r2SCAN gives an O vacancy with added F near the interface of SiO2 on Si(001) (model 3) (1.8 Å into the amorphous SiO2 from interface 1) (remark: one site in one model; shallow levels aren't counted; its depth differs with its charge) a stable defect charge at EF − EV = 0, with EV that of Si of 1 e and a stable charge state at the Si CBM of 0.00 e.